Computed values

Compound  Space group  Theory  Result
monoclinic Cu₃IrNi₄  No. 13  DFT (r2SCAN)  distance between the nearest nickel and copper atoms 2.47 angstrom; distance between the nearest nickel and iridium atoms 2.50 angstrom
trigonal Zn₂NaK₃F₈  No. 164  DFT (r2SCAN)  distance between the nearest zinc and fluorine atoms 1.84 angstrom; distance between the nearest sodium and fluorine atoms 2.21 angstrom; distance between the nearest potassium and fluorine atoms 2.46 angstrom